DFT results

Crystal	System	Method	Remark	Gallium-69 contact hyperfine constant [MHz]	Ga-69 dipolar hyperfine constant A$_{dip}$ (A∥ = A$_{iso}$ + 2A_dip) [MHz]
β-gallium oxide	iron incorporated on the gallium sublattice next to fluorine incorporated on the oxygen sublattice (Fe$_\text{Ga}$–F$_\text{O}$), charge 0, spin 2, on the O site with 3 Ga at a mean 1.91 Å and the Ga site with 6 O at a mean 2.00 Å, about C1 symmetry, nucleus: Ga with 4 O at 1.81 to 1.86 Å, 3.37 Å from the atom with the most spin	HSE06	the isotropic part lacks core polarization	10.0	0.70
gallium nitride	interstitial tungsten atom (W$_\text{i}$), charge +2, spin 1, about Cs symmetry, nucleus: Ga with 3 N at 1.87 to 2.09 Å, 1 W at 2.38 Å and 5 Ga at 2.45 to 2.72 Å, part of the defect, 2.38 Å from the atom with the most spin	HSE06	the isotropic part lacks core polarization	-278	-6.20